Simulation summary

When MgSiAs2 [P-42c] (wavelength: 850, thickness: 600, diameter: 5, bias: 1.2, gap: HSE06, bands: hse06) is calculated with AMSET (on HSE06's bands), the mobility of electrons in the photodiode is 801.5 cm²/(V s) and the mobility of holes in the photodiode is 267.2 cm²/(V s).
We ran PBEsol on CaSc₄B₄ON₂ [P3̄m1] and found that its bulk modulus is 175 GPa.
When A-Gd₂O₃ is calculated with HSE06, the largest atomic moment is 6.85 μB, the magnetisation is 0.00 T and the lead of parallel spins over the best other order is -3 meV per magnetic atom.
When Ni₃MnO₆ (nickel manganese oxide) [P1̄] is calculated with r2SCANh, the largest atomic moment is 2.49 μB, the magnetisation is 0.13 T and the lead of parallel spins over the best other order is -57 meV per magnetic atom.
When Ca₂WRe₂O₁₂ (calcium tungsten rhenium oxide) [C2/c] is calculated with r2SCAN, the formation energy is -2.39 eV/atom.
We ran r2SCAN+rVV10 on Hg₂TaNbH₂S₄ [P6̄m2] and found that its density is 7.51 g/cm³, its energy above competing phases is 23 meV/atom and its cohesive energy is 4.14 eV/atom.
When YSc3 [Cmcm] is calculated with PBEsol, the volume is 25.4 Å³/atom.
We ran r2SCAN on YVGe3 [P63/mmc] and found that its largest atomic moment is 1.45 μB, its magnetisation is 0.00 T, its size of the spin polarisation at Fermi level is 0.00 % and its lead of parallel spins over the best other order is -122 meV per magnetic atom.
We ran Boltzmann equation in PET-MAD, on a structure that the potential relaxed and DFT didn't on NaBeP (sodium beryllium phosphide) [P6₃/mmc] (temperature: 300) and found that its share of the lattice thermal conductivity that is tunnelling between modes at 300 K by the Boltzmann equation in a learned potential is 1.00 %, its share of the heat-carrying phonons' scattering that is by four-phonon collisions at 300 K by the Boltzmann equation in a learned potential is 22.0 %, its free path beyond which half of the heat is carried at 300 K by the Boltzmann equation in a learned potential is 21.9 nm, its lattice thermal conductivity along a at 300 K by the Boltzmann equation in a learned potential is 23.58 W/(m K), its lattice thermal conductivity along b at 300 K by the Boltzmann equation in a learned potential is 23.58 W/(m K) and its lattice thermal conductivity along c at 300 K by the Boltzmann equation in a learned potential is 5.95 W/(m K).
We ran r2SCAN on Ac₂Ti₂O₇ (actinium titanium oxide) [Imma] and found that its net magnetic moment is 0.00 μB/atom.
We ran Boltzmann equation in r2SCAN, with Li's mass set to 23 on KLi₂As (potassium lithium arsenide) [Pmmn] (temperature: 300, mass of: Li, mass: 23.0) and found that its mean lattice thermal conductivity at 300 K by the Boltzmann equation in r2SCAN, with one element's mass changed is 2.01 W/(m K), its lattice thermal conductivity in its best direction at 300 K by the Boltzmann equation in r2SCAN, with one element's mass changed is 3.19 W/(m K), its lattice thermal conductivity in its worst direction at 300 K by the Boltzmann equation in r2SCAN, with one element's mass changed is 1.22 W/(m K), its ratio of the best direction's lattice thermal conductivity to the worst's at 300 K by the Boltzmann equation in r2SCAN, with one element's mass changed is 2.62, its mean lattice thermal conductivity with one isotope of each element at 300 K by the Boltzmann equation in r2SCAN, with one element's mass changed is 2.04 W/(m K) and its mean width of the phonons, as a share of their frequency, at 300 K by the Boltzmann equation in r2SCAN, with one element's mass changed is 2.70 %.
When Pb₃GeS₄ [Pm] is calculated with r2SCAN (remark: without LO-TO splitting), the highest zone-center phonon frequency is 300 cm-1.
Experimentally, GeSe (Pnma) has a cohesive energy of 642 kJ/mol (heats of formation). Experimentally, GeSe (orthorhombic, Pnma) has a density of 5.52 g/cm³. When GeSe [Pnnm] is calculated with r2SCAN+rVV10, the density is 5.22 g/cm³, the energy above competing phases is 37 meV/atom, the cohesive energy is 3.59 eV/atom and the states at Fermi level is 0.01 per eV per atom.
When Sc₂CS [R3̄m] is calculated with r2SCAN, the volume is 15.2 Å³/atom.
We ran r2SCANh on Si₃Se [Cmcm] and found that its formation energy is -0.15 eV/atom.
We ran HSE06 on Bi₁₂O₁₇(CO₃) [R3] and found that its computed band gap is 3.59 eV.
We ran HSE06+D3 on CuAlSi₂P₄ [I4̄2m] and found that its computed band gap is 1.26 eV.
When TiNb₃Te₃I₅(312̄) surface [Cm] is calculated with r2SCAN+rVV10 (remark: may be polar), the surface energy is 0.42 J/m2.
We ran r2SCAN on CsLa2AgHgTe5 [P21/c] and found that its formation energy is -1.22 eV/atom.
We ran r2SCAN+U+rVV10 on beta-V₂O₅ and found that its exfoliation energy is 24.4 meV/Å².
We ran DD-RSH-CAM with spin-orbit coupling on Ga₁₉P₇Se₁₃ [Cm] and found that its computed band gap is 1.64 eV.
We ran r2SCAN on CuGaSi₂As₄(211) surface [I4̄] and found that its surface energy is 0.82 J/m2.
When CuPt-type InGaP₂ (pair: Ga In) is calculated with PET-MAD, in a cluster expansion on structures that the potential relaxed and DFT didn't (remark: not scaled to DFT), the share of antisites at 1000 K by a learned potential's cluster expansion, scaled to DFT is 50 % and the ordering energy by a learned potential's cluster expansion, scaled to DFT is -16 meV per atom.
We ran r2SCAN on Ta6Mo2FeBe3 [P-3m1] and found that its density is 12.51 g/cm³, its energy above competing phases is 239 meV/atom, its cohesive energy is 6.22 eV/atom and its states at Fermi level is 0.17 per eV per atom.